Calculated properties

formula, space group, case, method, remark, result, experiment
tetragonal Rh₂ZnPtBi₈, I4/mmm, -, HSE06, without LO-TO splitting, ω_max(Γ) 133 1/cm, -
tetragonal PdPtSi₂, P4mm, -, LDA, -, electronic density of states near the Fermi level (within about 0.2 eV) 0.195 states/eV per atom; mean carrier speed at the Fermi energy 7.265 10⁵ m/s, -
orthorhombic CdSiAs₂, Amm2, -, LAK, doubtful: it includes the strain energy of another functional's geometry, E_f -0.03 eV atom⁻¹, CdSiAs2 (I-42d): formation enthalpy -74.5 kJ/mol
monoclinic Ge₂S₂SeTe, Pm, -, vdW-DF3-opt2, -, theoretical band gap 0.00 eV, -
rhombohedral Cd₅Zn₂S₆Se, R3m, uniaxially strained by -2% along [0001], GGA-PBEsol, -, conduction-band effective mass 0.12 m_0, -
rhombohedral BeMg₃S₂Te₂, R3m, -, r²SCAN, -, atomic volume 25.3 Å³/atom, -
orthorhombic LaTaN₂O, Fmmm, "ε = +3% along [100], all other strain components zero", r²SCAN, -, orientationally averaged effective hole mass (harmonic average) 2.186 m_0; strain energy per atom 13.24 meV atom⁻¹; tension-positive uniaxial stress 10.69 GPa, -
cubic MoInF₆, Fm3̄m, -, GGA-PBEsol, -, maximum site-projected spin moment 2.548 Bohr magnetons, -
monoclinic In₇GaAs₄Bi₄, Pm, -, N12, doubtful: it includes the strain energy of another functional's geometry, E_f 0.02 eV atom⁻¹, -
monoclinic MgCd₂Hg₂Te₅, C2/m, at 2 GPa, r²SCAN, -, electronic density of states near the Fermi level (within about 0.2 eV) 0.402 states/eV per atom, -
GaSn, P-6m2, -, GGA-PBEsol, -, electronic density of states near the Fermi level (within about 0.2 eV) 0.490 states/eV per atom, -
Ba4Ni, Pm-3m, -, MACE-MPA-0 (machine-learned potential), -, longitudinal acoustic velocity (polycrystalline average) 2.441 km/s; transverse elastic wave velocity in the polycrystal 1.349 km/s; Debye temperature (elastic) 120.3 K, -
triclinic C₅₂H₄₆O₄, P1̄, at 3 GPa, r2SCAN+D3(BJ), -, lowest zone-center optical phonon frequency (negative if imaginary) 49.78 1/cm, -
tetragonal ZrNbTi₂V₂Ru₂, P4̄m2, -, HSEsol, -, magnetic moment per atom 0.00 μB/atom, -
monoclinic Mo₂WNi₃AlGe₂, Pm, -, GGA-PBEsol, -, atomic volume 13.2 Å³/atom, -
tetragonal Ag₂InSbSe₄, I4̄m2, -, GGA-PBEsol, -, atomic volume 22.2 Å³/atom, -